First-principles data

Compound & observed & Theory & Bulk modulus [GPa] \\
\hline
Si & bulk modulus 98 GPa (isothermal) & PW91 & 89 \\